1. rhombohedral AlF3, Rh substituting for Al: r2SCAN (remark: this charge state isn't settled) nearest-neighbour Rh–F distance, charge state -1 2.02 Å, Rh displacement from the ideal lattice site, charge state -1 0.00 Å, nearest-neighbour Rh–F distance, charge state -2 2.23 Å, Rh displacement from the ideal lattice site, charge state -2 0.00 Å
2. ordered In0.5Ga0.5As, Ga PKA, CuAu ordered zinc-blende supercell of 144 atoms at 0 K, atom with 4 As bonds kicked with 8.29 eV along [-0.75 1 0.93], 65° off the nearest bond direction, passing within 2.0 Å of the In atom 3.6 Å ahead, single trajectory: r²SCAN molecular dynamics E_pot(t = 5.19 fs) − E_pot(perfect crystal) 0.20 eV, E_pot(t = 7.56 fs) − E_pot(perfect crystal) 0.37 eV, E_pot(t = 12.4 fs) − E_pot(perfect crystal) 0.79 eV, E_pot(t = 17.38 fs) − E_pot(perfect crystal) 1.21 eV, E_pot(t = 27.81 fs) − E_pot(perfect crystal) 2.00 eV, E_pot(t = 39.04 fs) − E_pot(perfect crystal) 2.91 eV
3. amorphous In-Ga-O with In:Ga = 1:5, Ga atom (bonded to 5 O; 3.34 Å from the defect) at an O vacancy holding two H (charge +2; as one H on metal and a hydroxyl; the missing O was bonded to 3 Ga; nearest metals Ga at 1.8 Å, Ga at 2.1 Å, Ga at 2.1 Å, Ga at 3.1 Å and Ga at 3.6 Å): r2SCAN (remark: such values missed their lab check; a learned potential made the glass) nuclear quadrupole coupling constant C_Q of ⁷¹Ga 24.3 MHz, asymmetry parameter of the nuclear quadrupole interaction 0.17
4. AlAs (F-43m) with O on 6.25% of the As sites (1.4×10²¹ cm⁻³), periodic array of neutral dopants, at the undoped r2SCAN lattice, site symmetry 3m, no spin-orbit coupling: TASK on r²SCAN geometries (remark: not checked against measurements) doping-induced valence band edge shift (aligned at the host cores) -0.046 eV, spectral weight retained by the valence band edge 79 %, O character at the top of the valence band 0.9 %, minority-minus-majority spin splitting of the valence band maximum (VBM) 0.028 eV, conduction-band shift ΔEc relative to the undoped crystal, aligned at the host cores 0.091 eV, spectral weight retained by the conduction band edge 80 %
5. Ti2AlC [P63/mmc, no. 194], F hopping between interstitial positions, top of the 3D migration barrier, 6-fold Ti-coordinated F, host C off-lattice: r2SCAN closest F-Ti contact 2.18 Å, F offset from the closest perfect-lattice C position (a vacancy) 0.06 Å
6. bare Ta(110) facet, reaction Et* → CH2=CH2* + H* (ligand's decomposition on a metal; following C2H6 → Et* + H), 1.23 nm² supercell: RPBE//r²SCAN+rVV10 (remark: not checked against measurements) reaction energy (ΔE_rxn) -0.42 eV, best-site reaction energy to the product, among the sites sampled -0.84 eV
7. the reaction Cu(hfac)2(g) + 11 H2O2(g) → Cu(s) + 10 CO2(g) + 6 H2O(g) + 12 HF(g), hfac: hexafluoroacetylacetonate: r²SCAN+rVV10//rev-vdW-DF2 (remark: this method missed its lab check, putting depositions too far uphill) ΔE_elec of reaction -38.60 eV, Gibbs free energy of reaction at 200 °C and 1 bar partial pressure of each gas -50.08 eV, Gibbs free energy of reaction at 300 °C and 1 bar partial pressure of each gas -52.31 eV, Gibbs free energy of reaction at 400 °C and 1 bar partial pressure of each gas -54.53 eV
8. pyridine adsorbed on bare zinc-blende ZnS(110), molecular adsorption, coverage 0.82 nm⁻²: r²SCAN+rVV10 total Bader charge summed over the adsorbate atoms, net of nuclear charge 0.10 e, adsorbate-induced shift of the vacuum level -1.15 eV
9. α-cristobalite SiO2(101) with 4.9 single silanols per nm², reaction O-Cu(hfac)* + N2H4 → O-Cu(NHNH2)* + Hhfac (co-reactant's ligand exchange; following O-H* + Cu(hfac)2 → O-Cu(hfac)* + Hhfac; the grafted Cu is bonded to one O of the surface), 1.63 nm² cell: r²SCAN+rVV10 (remark: not checked against measurements) reactant adsorption energy (negative if bound) -1.65 eV, reaction energy from separated reactants to separated products 0.36 eV, reaction energy at the most stable site found, from separated reactants to separated products 0.27 eV, E_rxn with the gaseous product still adsorbed, relative to the separated reactants -0.08 eV, energy of desorption of the gaseous product 0.44 eV
10. hydroxylated monoclinic HfO2(-111), with 2.3 terminal OH and 2.3 bridging OH per nm², Si atom (bonded to 2 Cl, and to O of the surface) of intact adsorbed SiCl2, coverage 0.76 per nm²: r²SCAN on r²SCAN+rVV10 geometries (remark: at best metastable, as a reacted form is lower) ground-state Bader charge of Si 1.53 e, Bader atomic charge q(Si) in the core-hole final state, hole charge counted 1.55 e, core-hole-induced increase in the adsorbate's Bader electron count (overestimates CT) 0.31
11. OH-terminated bixbyite Y2O3(111) with a bridging OH density of 3.1 nm⁻², surface Y atom (bonded to 6 O, and to O of the adsorbate; 1.5 Å below the adsorbate-free surface's top heavy atom) beside reacted acetic acid (split into C2H3O2 (on Y) and H (on O)), surface coverage 0.52 nm⁻²: PBEsol ΔSCF on r²SCAN+rVV10 geometries (remark: its lab check passed, but had no case like this; its calibration, in a metal, may not carry over; other products may be lower; less sure for a transition metal in a compound) EB(Y 3d5/2) (adsorbate-free surface E_vac = 0, calibrated to one experimental line) 160.32 eV
12. the aqueous equilibrium [Au(C2O4)(H2O)2]⁺ + C2O4²⁻ ⇌ [Au(C2O4)2]⁻ + 2 H2O, ligand, in any protonation state: oxalate: ωB97M-V/SMD//B3LYP-D4 with no outer waters (remark: this method missed its lab check; the method's mean absolute error on like measurements is 9.3 log units) log10 of the association constant at 25 °C 28.3, standard reaction free energy ΔG° at 25 °C -161.7 kJ mol⁻¹